First-principles data

Compound, Space group, System, Method, Electron affinity χ [eV]
Pb4CdS3Se2, I4mm, "(100) face, d_slab = 4.2 Å", DFT-r2SCAN, 3.2
B4PAs2Sb, Cm, "(010) face, d_slab = 3.4 Å", PBEsol+D3(BJ), 4.3
TiSnPtS6, Cm, "nanosheet, 1 monolayer", optB86b-vdW, 5.4
Pb3Sn2Se2Te3, C2/m, "(100) face, d_slab = 12.7 Å", DFT-r2SCAN, 3.9
Rb2TlBr3, Immm, "(010) face, d_slab = 10.1 Å", AM05, 1.3
MgHg2SSe2, Cmc21, "(010) face, d_slab = 3.6 Å", HLE16, 4.8
MgSb2F8, C2/m, "nanosheet, 1 monolayer", N12-SX, 1.1
CuAsSe2, -, "slab model of the (100) surface, thickness: approx. 8 Å, indexing: ordered cell, substitution: Sb for outermost As", DFT-PBEsol, 4.3
Mg2VI6, C2/m, "nanosheet, 2-layer slab", DFT (LDA), 3.6
ordered In0.5Al0.5As0.5Sb0.5, Pmn21, "(110) face, d_slab = 7.5 Å", N12-SX, 3.4
SrCaNF, R3m, "(11-20) face, d_slab = 7.2 Å", sX-LDA, 1.9
CaMgP2Se6, R3, "nanosheet, 1 monolayer", MGGAC, 3.9